DFT results

Formula & Symmetry & Case & Method & Result \\
\hline
InCu7O4 & P2/m & ε_[001] = +3%, uniaxial & PBE & longest In–X distance (X = first-shell neighbor) 2.515 Å; strain averaged over the two transverse directions -1.510 % \\
InGa2AlSb4 & Pmm2 & - & r2SCAN & longest In–X distance (X = first-shell neighbor) 2.804 Å \\
thortveitite-type indium digermanate & C2/m & at a pressure of 5 GPa & PBE & longest In–X distance (X = first-shell neighbor) 2.225 Å; relative volume variation -3.630 % \\
InGa2N3 & Cm & under biaxial strain of -3% in the (001) plane & PBEsol & longest In–X distance (X = first-shell neighbor) 2.126 Å; strain perpendicular to the (001) plane 2.568 % \\
Sc2InGaO6 & Cm & +0.75% uniaxial strain along [010] & PBE & longest In–X distance (X = first-shell neighbor) 2.302 Å; strain averaged over the two transverse directions 0.049 % \\
In3As2Sb & P1 & under biaxial strain of +0.75% in the (010) plane & r2SCAN & longest In–X distance (X = first-shell neighbor) 2.836 Å; strain perpendicular to the (010) plane -0.499 % \\
In2GaAsSb2 & Imm2 & under biaxial strain of +3.6% in the (010) plane & r2SCAN & longest In–X distance (X = first-shell neighbor) 2.867 Å; strain perpendicular to the (010) plane -1.903 % \\
In4Al2P3Sb3 & Cm & +1.5% biaxial strain in the (001) plane & PBEsol & longest In–X distance (X = first-shell neighbor) 2.823 Å; strain perpendicular to the (001) plane -0.983 % \\
In2Al2AsPSb2 & Pmm2 & ε_[100] = -3%, uniaxial & PBE & longest In–X distance (X = first-shell neighbor) 2.801 Å; strain averaged over the two transverse directions 0.958 % \\
Sc2InN3 & Immm & - & PBE & longest In–X distance (X = first-shell neighbor) 2.356 Å \\
YIn2Cu3O6 & C2/m & +1.2% uniaxial strain along [001] & PBEsol & longest In–X distance (X = first-shell neighbor) 2.194 Å; strain averaged over the two transverse directions -0.549 % \\
In2GaAlO6 & Cm & ε_[010] = -2%, uniaxial & PBEsol & longest In–X distance (X = first-shell neighbor) 2.307 Å; strain averaged over the two transverse directions 0.528 % \\
In2Ga3AlP6 & Cm & +3% uniaxial strain along [010] & PBEsol & longest In–X distance (X = first-shell neighbor) 2.546 Å; strain averaged over the two transverse directions -0.740 % \\
In5P2As3 & Imm2 & under biaxial strain of -0.75% in the (010) plane & r2SCAN & longest In–X distance (X = first-shell neighbor) 2.639 Å; strain perpendicular to the (010) plane 0.524 % \\
InGaAl2O6 & Cm & ε_[100] = -1%, uniaxial & PBEsol & longest In–X distance (X = first-shell neighbor) 2.195 Å; strain averaged over the two transverse directions 0.292 % \\
InGa3Al2N6 & Cm & under biaxial strain of +0.75% in the (001) plane & PBE & longest In–X distance (X = first-shell neighbor) 2.182 Å; strain perpendicular to the (001) plane -0.376 % \\
InAlN2 & Pmn21 & at a pressure of 1.5 GPa & PBE & longest In–X distance (X = first-shell neighbor) 2.189 Å; relative volume variation -0.964 % \\
Ga6AlInP8 & Pm & ε_[010] = +0.8%, uniaxial & PBE & longest In–X distance (X = first-shell neighbor) 2.542 Å; strain averaged over the two transverse directions -0.180 % \\
Y3Sc2InN6 & Cm & under biaxial strain of -2% in the (001) plane & PBEsol & longest In–X distance (X = first-shell neighbor) 2.466 Å; strain perpendicular to the (001) plane 1.259 % \\
InGa & Aem2 & ε_[001] = -1.2%, uniaxial & r2SCAN & longest In–X distance (X = first-shell neighbor) 3.157 Å; strain averaged over the two transverse directions 0.381 % \\
InAlPAs & Pmm2 & at a pressure of 0.5 GPa & PBE & longest In–X distance (X = first-shell neighbor) 2.628 Å; relative volume variation -0.768 % \\
In4Al2N5P & Cm & under biaxial strain of +2.4% in the (001) plane & PBEsol & longest In–X distance (X = first-shell neighbor) 2.443 Å; strain perpendicular to the (001) plane -1.673 % \\
In2AlN3 & Cmc21 & -2% uniaxial strain along [010] & PBEsol & longest In–X distance (X = first-shell neighbor) 2.161 Å; strain averaged over the two transverse directions 0.604 % \\
In3AlN4 & Pm & +2% uniaxial strain along [100] & r2SCAN & longest In–X distance (X = first-shell neighbor) 2.227 Å; strain averaged over the two transverse directions -0.494 % \\